{"compound": "amorphous SiO2 with 4.1 OH/nm²", "system": "reaction O-H* + Hf(MeCp)2Me2 → O-Hf(MeCp)Me2* + MeCpH (Hf(MeCp)2Me2 = dimethylbis(methylcyclopentadienyl)hafnium), 1.45 nm² surface unit cell, gas-phase pressure of 10 Pa", "method": "transition-state theory on r2SCAN+rVV10", "remark": "this method missed its lab check on sticking probabilities; one patch of a glass that a learned potential made; the saddle may be that of another motion; the slab has a lower form; with estimated vibrations", "log10 of the net rate per site in s⁻¹, ignoring competing reactions (150 °C)": -5.4, "log10 of the net rate per site in s⁻¹, ignoring competing reactions (250 °C)": -4.9, "log10 of the net rate per site in s⁻¹, ignoring competing reactions (350 °C)": -4.4, "log10 of the net rate per site in s⁻¹, ignoring competing reactions (450 °C)": -4.1}
{"compound": "W(110) (clean surface)", "system": "reaction Mo(NtBu)2(NMe2)2 → Mo(NtBu)2(NMe2)* + NMe2* (Mo(NtBu)2(NMe2)2 = bis(tert-butylimido)bis(dimethylamido)molybdenum) at a full inhibitor layer of trimethoxy(propyl)silane (bound by Si(nPr)(OMe)3 → SiC5H13O2* + CH2O* + ½ H2; 2.0 per nm²), 1.48 nm² surface unit cell, gas-phase pressure of 10 Pa", "method": "transition-state theory on optB88-vdW//r2SCAN+rVV10", "remark": "not checked against measurements; a product has no bond to the surface, and might desorb; the inhibitors move aside, over an unknown barrier; with estimated vibrations", "log10 of the net rate per site in s⁻¹, ignoring competing reactions (150 °C)": -33.8, "log10 of the net rate per site in s⁻¹, ignoring competing reactions (250 °C)": -28.6, "log10 of the net rate per site in s⁻¹, ignoring competing reactions (350 °C)": -25.1}
{"compound": "Ru(0001) (clean surface)", "system": "reaction [I]* + Hf(NMe2)4 → NMe2* + [I]Hf(NMe2)3 (Hf(NMe2)4 = tetrakis(dimethylamido)hafnium) at a full inhibitor layer of iodoethane (bound by EtI → C2H4* + I* + ½ H2; 2.5 per nm²), 1.57 nm² surface unit cell, gas-phase pressure of 10 Pa", "method": "transition-state theory on r2SCAN+rVV10", "remark": "not checked against measurements; from a constrained structure, not a true saddle; the products lie above the transition state; with estimated vibrations", "log10 of the net rate per site in s⁻¹, ignoring competing reactions (150 °C)": -17.1, "log10 of the net rate per site in s⁻¹, ignoring competing reactions (250 °C)": -13.9, "log10 of the net rate per site in s⁻¹, ignoring competing reactions (350 °C)": -12.6}
{"compound": "clean TiN(100) surface", "system": "reaction GaMe3 → C3H8Ga* + H* (by C-H scission, on the surface's metal atoms; GaMe3 = trimethylgallium), 1.16 nm² surface unit cell, gas-phase pressure of 10 Pa", "method": "transition-state theory on optB88-vdW//r2SCAN+rVV10", "remark": "r2SCAN+rVV10 missed its lab check on sticking probabilities; assumes that the H is carried off", "log10 of the net rate per site in s⁻¹, ignoring competing reactions (150 °C)": -7.5, "log10 of the net rate per site in s⁻¹, ignoring competing reactions (250 °C)": -6.2, "log10 of the net rate per site in s⁻¹, ignoring competing reactions (350 °C)": -5.5, "log10 of the net rate per site in s⁻¹, ignoring competing reactions (450 °C)": -5.0}
{"compound": "a-Si3N4 with an areal density of 4.3 per nm² for NH2 and 4.3 per nm² for NH", "system": "reaction N-H* + Hf(NO3)4 → N-Hf(NO3)3* + HNO3 at a full inhibitor layer of acetylacetone (enol) (bound by Hacac + NH2* → C5H7O2* + NH3; 3.4 per nm²), 1.16 nm² surface unit cell, gas-phase pressure of 10 Pa", "method": "transition-state theory on rev-vdW-DF2//r2SCAN+rVV10", "remark": "not checked against measurements; from a constrained structure, not a true saddle; its edge-sharing tetrahedra may be unusually reactive; one patch of a glass that a learned potential made; the final products' energy is unknown; the slab has a lower form; with estimated vibrations", "log10 of the net rate per site in s⁻¹, ignoring competing reactions (150 °C)": -51.3, "log10 of the net rate per site in s⁻¹, ignoring competing reactions (250 °C)": -42.1, "log10 of the net rate per site in s⁻¹, ignoring competing reactions (350 °C)": -35.9}
{"compound": "amorphous Al2O3 with 7.2 OH/nm²", "system": "reaction O-[C4H12NSi]* + MoOCl4 → O-MoCl4(O[C4H12NSi])* at a full inhibitor layer of bis(dimethylamino)dimethylsilane (bound by SiMe2(NMe2)2 + H* → SiC4H12N* + C2H7N; 1.8 per nm²), 1.11 nm² surface unit cell, gas-phase pressure of 10 Pa", "method": "transition-state theory on rev-vdW-DF2//r2SCAN+rVV10", "remark": "not checked against measurements; from a constrained structure, not a true saddle; one patch of a glass that a learned potential made; the product can fall back, so it assumes a further step that takes 1 s; the slab has a lower form; with estimated vibrations", "log10 of the net rate per site in s⁻¹, ignoring competing reactions (250 °C)": -8.8, "log10 of the net rate per site in s⁻¹, ignoring competing reactions (400 °C)": -8.6, "log10 of the net rate per site in s⁻¹, ignoring competing reactions (550 °C)": -9.5}
{"compound": "amorphous HfO2 with 6.7 OH/nm²", "system": "reaction [C5H9O2]* + HfCp(NMe2)3 → NMe2* + [C5H9O2]Hf(C5H5)(NMe2)2* (HfCp(NMe2)3 = (cyclopentadienyl)tris(dimethylamido)hafnium) at a full inhibitor layer of pivalic acid (bound by tBuCOOH + OH* → C5H9O2* + H2O; 3.3 per nm²), less one molecule per cell,, 1.19 nm² surface unit cell, gas-phase pressure of 10 Pa", "method": "transition-state theory on rev-vdW-DF2//r2SCAN+rVV10", "remark": "not checked against measurements; a product has no bond to the surface, and might desorb; an unconfirmed saddle; one patch of a glass that a learned potential made; with estimated vibrations", "log10 of the net rate per site in s⁻¹, ignoring competing reactions (150 °C)": -20.8, "log10 of the net rate per site in s⁻¹, ignoring competing reactions (250 °C)": -17.9, "log10 of the net rate per site in s⁻¹, ignoring competing reactions (350 °C)": -16.0}
{"compound": "Mo(110) (clean surface)", "system": "reaction C6H6N* + H2 → aniline + H* at a full inhibitor layer of aniline (bound by aniline → C6H6N* + ½ H2; 2.6 per nm²), 1.54 nm² surface unit cell, gas-phase pressure of 10 Pa", "method": "transition-state theory on rev-vdW-DF2//r2SCAN+rVV10", "remark": "r2SCAN+rVV10 missed its lab check on layers' densities and losses; a higher saddle may lie on the way; the loss may only thin the layer", "log10 of the net rate per site in s⁻¹, ignoring competing reactions (150 °C)": -19.6, "log10 of the net rate per site in s⁻¹, ignoring competing reactions (250 °C)": -14.1, "log10 of the net rate per site in s⁻¹, ignoring competing reactions (350 °C)": -10.5, "log10 of the net rate per site in s⁻¹, ignoring competing reactions (450 °C)": -7.9}
{"compound": "silicon (100) surface, 2×1 dimer reconstruction, with one hydrogen atom on each dimer atom", "system": "reaction HfCpCl3 → Hf(C5H5)Cl2* + Cl* (opening one of the surface's Si-Si bonds; HfCpCl3 = trichloro(cyclopentadienyl)hafnium), 1.18 nm² surface unit cell, gas-phase pressure of 10 Pa", "method": "transition-state theory on r2SCAN+rVV10", "remark": "this method missed its lab check on sticking probabilities; the product can fall back, so it assumes a further step that takes 1 s; with estimated vibrations", "log10 of the net rate per site in s⁻¹, ignoring competing reactions (150 °C)": -21.8, "log10 of the net rate per site in s⁻¹, ignoring competing reactions (250 °C)": -20.5, "log10 of the net rate per site in s⁻¹, ignoring competing reactions (350 °C)": -19.6, "log10 of the net rate per site in s⁻¹, ignoring competing reactions (450 °C)": -18.9}
{"compound": "amorphous Si2N2O with 1.7 NH2, 3.4 OH and 3.4 NH per nm²", "system": "reaction O-H* + Hf(NMe2)4 → O-Hf(NMe2)3* + HNMe2 (with further changes of bonds; Hf(NMe2)4 = tetrakis(dimethylamido)hafnium), 1.18 nm² cell, gas at 10 Pa", "method": "transition-state theory on HSE06-D3(BJ)//r2SCAN+rVV10", "remark": "r2SCAN+rVV10 missed its lab check on sticking probabilities; crowded by its periodic images; its edge-sharing tetrahedra may be unusually reactive; one patch of a glass that a learned potential made; other bonds change too; the adsorbed molecule has a nearly broken bond; the slab has a lower form; with estimated vibrations", "log10 of the net rate per site in s⁻¹, ignoring competing reactions (150 °C)": 4.1, "log10 of the net rate per site in s⁻¹, ignoring competing reactions (250 °C)": 2.6, "log10 of the net rate per site in s⁻¹, ignoring competing reactions (350 °C)": 0.7, "log10 of the net rate per site in s⁻¹, ignoring competing reactions (450 °C)": -0.6}
{"compound": "AlN(0001) with θ(NH2) = 0.75 and θ(NH3) = 0.25 per top-layer Al atom", "system": "reaction N-H* + MoCp2H2 → N-MoH2(C5H5)* + CpH (MoCp2H2 = bis(cyclopentadienyl)dihydridomolybdenum), 1.00 nm² surface unit cell, gas-phase pressure of 10 Pa", "method": "transition-state theory on rev-vdW-DF2//r2SCAN+rVV10", "remark": "this method missed its lab check on sticking probabilities; other bonds change too; the polar slab has an unscreened field", "log10 of the net rate per site in s⁻¹, ignoring competing reactions (150 °C)": -30.5, "log10 of the net rate per site in s⁻¹, ignoring competing reactions (250 °C)": -24.7, "log10 of the net rate per site in s⁻¹, ignoring competing reactions (350 °C)": -20.8, "log10 of the net rate per site in s⁻¹, ignoring competing reactions (450 °C)": -18.0}
{"compound": "Cu2O(100) with 5.6 bridging OH per 100 Å² (model for the native oxide on copper)", "system": "reaction RuCp2 → Ru(C5H5)* + C5H5* (RuCp2 = bis(cyclopentadienyl)ruthenium), 1.43 nm² surface unit cell, gas-phase pressure of 10 Pa", "method": "transition-state theory on r2SCAN+rVV10", "remark": "this method missed its lab check on sticking probabilities; the product can fall back, so it assumes a further step that takes 1 s; with estimated vibrations", "log10 of the net rate per site in s⁻¹, ignoring competing reactions (150 °C)": -31.4, "log10 of the net rate per site in s⁻¹, ignoring competing reactions (250 °C)": -27.9, "log10 of the net rate per site in s⁻¹, ignoring competing reactions (350 °C)": -25.5, "log10 of the net rate per site in s⁻¹, ignoring competing reactions (450 °C)": -23.7}